Computed values

We ran GGA-PBEsol on Au_Cu in Y₂ScNiCu₂Al₃ in Amm2, orthorhombic (site fraction 1/8) and found that its ΔE_sub is -1.11 eV.

When B_C (6-fold site) in CsC in Pnma, orthorhombic (site fraction 1/16) is calculated with r2SCAN+D3(BJ)-ATM, the ΔE_sub is 2.24 eV.

When Zn_Ca in monoclinic CaGe₂O₅ (site fraction 1/4) is calculated with HSE, the ΔE_sub is 4.44 eV.

When Sc substituting for Ca in CaMgNiGe2 in I-4m2 (1 in 5) is calculated with PET-OMAD-S (machine-learned potential), the ΔE_sub is -0.01 eV.

We ran SevenNet-l3i5 (machine-learned potential) on P_O in B1 ZnO (site fraction 1/27) and found that its ΔE_sub is 4.15 eV.

When P_N (site 1 of 6) in Sc₄InAlN₆ in P3m1, trigonal (site fraction 1/24) is calculated with r2SCAN+rVV10, the ΔE_sub is 4.07 eV.

When P_Se in tiemannite (HgSe) (site fraction 1/27) is calculated with r²SCAN, the ΔE_sub is 1.29 eV.

We ran r²SCAN on Si substituting for Sb in SnSbTe3 in P21/m (1 in 8) (remark: doubtful: it includes the strain energy of another functional's geometry) and found that its ΔE_sub is 0.71 eV.